DFT results

We ran r2SCAN+rVV10 on the band of the rock of CH3 bonded to Si (the highest in wavenumber of 3 such; 3 modes per cell) at the reacting site before the step O-SiMe3* + WF6 → O-WF5* + SiMe3F (earlier: SiMe3(NMe2) binds at O-H and loses NMe2 as HNMe2) on alpha-cristobalite SiO2 (101) surface carrying 4.9 × 10¹⁴ single silanols/cm² (computational cell 1.6 nm² in area) (remark: not checked against measurements) and found that its absolute IR intensity A per cell (E-field perpendicular to the surface) is 17 km/mol.

When the band of the antisymmetric deformation of CH3 bonded to N (4 modes per cell) at the reacting site after the step N-Hf(NH2)(NMe2)2* + NH3 → N-Hf(NH2)2(NMe2)* + HNMe2 (earlier: Hf(NMe2)4 binds at N-H and loses NMe2 as HNMe2, then NH3 replaces the grafted group's NMe2 with NH2, releasing HNMe2) on β-Si3N4(0001) with 6.0 NH2/nm² and 6.0 NH/nm² (computational cell 1.5 nm² in area) is calculated with PBEsol (remark: not checked against measurements; another conformer than in r2SCAN+rVV10; the product may have lower forms), the absolute IR intensity A per cell (E-field perpendicular to the surface) is 5.9 km/mol.

We ran rev-vdW-DF2 on the band of the rock of NH2 bonded to Si (2 modes per cell) at the reacting site before the step N-H* + Hf(NEtMe)4 → N-Hf(NEtMe)3* + HNEtMe on Si(100)-(2×1), with one NH2 and one H on each dimer, and every NH2 on the same side of the row (1.2 nm² cell) (remark: not checked against measurements) and found that its absolute IR intensity A per cell (E-field perpendicular to the surface) is 0.2 km/mol.

We ran rev-vdW-DF2 on the band of the symmetric Si-C stretch of CH3 bonded to Si (one mode per cell) at the reacting site before the step O-SiMe3* + ZnEt2 → O-ZnEt* + SiMe3Et (earlier: SiMe3(NMe2) binds at O-H and loses NMe2 as HNMe2) on OH-terminated α-Al2O3(0001) with 15.3 bridging OH nm⁻² (computational cell 1.4 nm² in area) (remark: not checked against measurements) and found that its absolute IR intensity A per cell (E-field perpendicular to the surface) is 12 km/mol.

When the band of the skeletal bend at N bonded to two C and two W (mixed with the antisymmetric W-N stretch of N bonded to two C and two W; the lower in wavenumber of 2 such; one mode per cell) at the reacting site after the step SiMe3(NMe2) → SiMe3* + NMe2* on half a monolayer of O in threefold-hollow sites on W(110), 2×1 (computational cell 1.1 nm² in area) is calculated with r2SCAN+rVV10 (remark: not checked against measurements; the product may have lower forms), the absolute IR intensity A per cell (E-field perpendicular to the surface) is 0.0 km/mol.

When the band of the skeletal bend at Mo bonded to five F and two O (mixed with the skeletal bend at Hf bonded to F and six O; the higher in wavenumber of 2 such; one mode per cell) at the reacting site after the step O-H* + MoF6 → O-MoF5* + HF on hydroxylated (-111)-oriented monoclinic HfO2 surface with 2.3 × 10¹⁴ terminal and 2.3 × 10¹⁴ bridging OH per cm² (computational cell 1.3 nm² in area) is calculated with rev-vdW-DF2 (remark: not checked against measurements; other bonds also changed, which the equation doesn't show; the product may have lower forms; less sure, as it couples to atoms that were held), the absolute IR intensity A per cell (E-field perpendicular to the surface) is 8.4 km/mol.

We ran PBEsol on the band of the symmetric C-H stretch of CH3 bonded to Ir (one mode per cell) at the reacting site after the step Pt(MeCp)Me3 → Pt(MeCp)Me2* + Me* on adsorbate-free Ir(111) (computational cell 1.0 nm² in area) (remark: not checked against measurements; other bonds also changed, which the equation doesn't show; the product may have lower forms) and found that its absolute IR intensity A per cell (E-field perpendicular to the surface) is 4.6 km/mol.

We ran r2SCAN+rVV10 on the band of the antisymmetric C-H stretch of CH3 bonded to Si (the 2nd highest in wavenumber of 3 such; 2 modes per cell) at the reacting site after the step SiMe3(NMe2) → SiMe3* + NMe2* on uncovered GaN(10-10) (computational cell 1.0 nm² in area) (remark: not checked against measurements; the product may have lower forms) and found that its absolute IR intensity A per cell (E-field perpendicular to the surface) is 1.7 km/mol.

We ran PBEsol on the band of the Al-O stretch of O bonded to Al and Ga (mixed with the Ga-O stretch of O bonded to Al and Ga; one mode per cell) at the reacting site after the step AlMe2* → AlMe* + Me* (earlier: AlMe3 monomer dissociates at its bond to Me) on bare amorphous InGaZnO4 (1.2 nm² cell) (remark: not checked against measurements; one small patch, and a learned potential made the glass; the product may have lower forms) and found that its absolute IR intensity A per cell (E-field perpendicular to the surface) is 9.0 km/mol.

We ran rev-vdW-DF2 on the band of the less bonded N-H stretch of hydrogen-bonded NH2 bonded to Al (one mode per cell) at the reacting site after the step N-H* + HfCl4 → N-HfCl3* + HCl on AlN(10-10) with NH2 and H coadsorbed one per site on all first-layer Al and N atoms respectively (computational cell 0.9 nm² in area) (remark: not checked against measurements; the product may have lower forms) and found that its absolute IR intensity A per cell (E-field perpendicular to the surface) is 0.1 km/mol.

We ran r2SCAN+rVV10 on the band of the Ru-C stretch of CH bonded to two C, Pt and Ru (mixed with the skeletal bend at CH bonded to two C, Pt and Ru; 2 modes per cell) at the reacting site after the step Pt(MeCp)Me3 → C9H15Pt* + H* (Pt(MeCp)Me3 dissociates at a C-H bond of the ring's methyl) on bare Ru(0001) (1.0 nm² cell) (remark: not checked against measurements; the product may have lower forms) and found that its absolute IR intensity A per cell (E-field perpendicular to the surface) is 20 km/mol.

When the band of the rock of CH3 bonded to Si (mixed with the antisymmetric Si-C stretch of CH3 bonded to Si; the 2nd highest in wavenumber of 3 such; 2 modes per cell) at the reacting site after the step SiMe3(NMe2) → SiMe3* + NMe2* on Mo(110), with half a layer of O in threefold hollows (2×1) (1.1 nm² cell) is calculated with r2SCAN+rVV10 (remark: not checked against measurements; the product may have lower forms), the absolute IR intensity A per cell (E-field perpendicular to the surface) is 11 km/mol.